According to r²SCAN, a neutral N interstitial in WAlN2 (P3m1) (32-atom cell) has a largest displacement magnitude among host-lattice atoms of 0.881 angstrom.
At the r²SCAN level, a neutral H interstitial in MgGa12 (Im-3) (26-atom cell) shows a largest displacement magnitude among host-lattice atoms of 0.078 angstrom.